{"formula": "La2Ni2Se5", "sg": "P21/c", "xc": "r2SCAN+rVV10", "site magnetic moment (max.) [μ_B]": 1.00, "saturation magnetisation μ_0M_s [T]": 0.00, "energy change from FM to the most stable non-FM ordering [meV per magnetic atom]": -87}
{"formula": "Fe11O16", "sg": "Cc", "xc": "r2SCAN+U", "site magnetic moment (max.) [μ_B]": 3.96, "saturation magnetisation μ_0M_s [T]": 0.55, "energy change from FM to the most stable non-FM ordering [meV per magnetic atom]": -225}
{"formula": "TiHf2O5", "sg": "P1", "xc": "r2SCAN+U", "site magnetic moment (max.) [μ_B]": 1.09, "saturation magnetisation μ_0M_s [T]": 0.00}
{"formula": "CrLaGeO5", "sg": "C2/c", "xc": "DFT-r2SCAN", "site magnetic moment (max.) [μ_B]": 2.31, "saturation magnetisation μ_0M_s [T]": 0.00, "energy change from FM to the most stable non-FM ordering [meV per magnetic atom]": -17.5}
{"formula": "La5Ni2As", "sg": "C2/c", "xc": "DFT-r2SCAN", "remark": "the magnetic order is undecided", "site magnetic moment (max.) [μ_B]": 0.02, "saturation magnetisation μ_0M_s [T]": 0.01, "absolute value of the spin polarization at EF [%]": 2}
{"formula": "IrGa2O5", "sg": "C2/m", "xc": "DFT-r2SCAN", "remark": "the magnetic order is undecided", "site magnetic moment (max.) [μ_B]": 0.18, "saturation magnetisation μ_0M_s [T]": 0.01, "absolute value of the spin polarization at EF [%]": 1, "energy change from FM to the most stable non-FM ordering [meV per magnetic atom]": 0.0}
{"formula": "Ag2CuSbO4", "sg": "P1", "xc": "r2SCAN+rVV10", "remark": "the magnetic order is undecided", "site magnetic moment (max.) [μ_B]": 0.73, "saturation magnetisation μ_0M_s [T]": 0.09, "absolute value of the spin polarization at EF [%]": 83, "energy change from FM to the most stable non-FM ordering [meV per magnetic atom]": 0.0}
{"formula": "Mn5CP2", "sg": "Pbam", "xc": "r2SCAN+rVV10", "remark": "the magnetic order is undecided", "site magnetic moment (max.) [μ_B]": 2.64, "saturation magnetisation μ_0M_s [T]": 0.00, "absolute value of the spin polarization at EF [%]": 0.00, "energy change from FM to the most stable non-FM ordering [meV per magnetic atom]": -34}